First-principles data

Calculations on a missing magnesium atom (v_Mg) in MgCd7Te8 (F-43m) with r2SCAN+rVV10 with HSE06 band edges (remark: further charges may be stable) yield an emission FWHM at 300 K for electron capture in charge state -1 of 0.30 eV.

Calculations on titanium at an interstitial site (Ti_i) in Si2(CN2)N2 (Aea2) with r2SCAN with HSE06 band edges yield an emission FWHM at 300 K for electron capture in charge state +1 of 0.80 eV.

Calculations on a missing lithium atom (v_Li) in NaLi3SiO4 (I41/a) (Wyckoff site 16f, x = 0.0, y = 0.39, z = 0.32) with r2SCAN with HSE06 band edges (remark: further charges may be stable) yield an emission FWHM at 300 K for electron capture in charge state 0 of 0.79 eV.

Calculations on a missing oxygen atom (v_O) in Li2Ti6O13 (C2/m) (on the 4i (0.16, 0, 0.9) site) with r2SCAN with HSE06 band edges (remark: further charges may be stable) yield an emission linewidth at 300 K for hole capture by the +1 charge state of 0.69 eV.

With hybrid DFT (HSE06), we obtain for Zr on Al's site in wurtzite AlN (P63mc) an emission linewidth at 300 K for hole capture by the 0 charge state of 0.62 eV.

With r2SCAN with HSE06 band edges, we obtain for a magnesium dopant on a scandium site (Mg_Sc) in Ba3Sc(CO3)F7 (Cmcm) an emission FWHM at 300 K for electron capture in charge state 0 of 0.77 eV.

With r2SCAN with HSE06 band edges, we obtain for a vanadium dopant on a zinc site in Zn2Ge2As3P (C2) an emission linewidth at 300 K for hole capture by the 0 charge state of 0.21 eV.

With r2SCAN with HSE06 band edges, we obtain for a fluorine dopant on an oxygen site (F_O) in TaVO5 (P21/c) (site multiplicity 4, Wyckoff letter e, coordinates 0.01 0.52 0.26) (remark: further charges may be stable) an emission linewidth at 300 K for hole capture by the 0 charge state of 0.69 eV.